LaRhTeO6 in P-31c (at 600 K) was studied in r2SCAN meta-GGA, where its lattice thermal conductivity within one 100 nm grain (a) equals 3.8 W/(m K), its lattice thermal conductivity within one 100 nm grain (b) equals 3.8 W/(m K) and its lattice thermal conductivity within one 100 nm grain (c) equals 2.5 W/(m K). rhombohedral Ba₄HfS₆ in R3̄c, No. 167 (at 300 K) was studied in r²SCAN+rVV10, where its lattice thermal conductivity within one 100 nm grain (a) equals 1.1 W/(m K), its lattice thermal conductivity within one 100 nm grain (b) equals 1.1 W/(m K) and its lattice thermal conductivity within one 100 nm grain (c) equals 1.5 W/(m K). monoclinic Ca₂Mg(BO₃)₂ in C2/m, No. 12 (at 600 K) was studied in r2SCAN meta-GGA, where its lattice thermal conductivity within one 100 nm grain (a) equals 2.2 W/(m K), its lattice thermal conductivity within one 100 nm grain (b) equals 2.4 W/(m K) and its lattice thermal conductivity within one 100 nm grain (c) equals 1.9 W/(m K). Within r²SCAN+rVV10, Hg2SnSiAs4 in I-4 (at 600 K) is found to have a lattice thermal conductivity within one 100 nm grain (a) of 0.39 W/(m K), a lattice thermal conductivity within one 100 nm grain (b) of 0.39 W/(m K) and a lattice thermal conductivity within one 100 nm grain (c) of 0.35 W/(m K).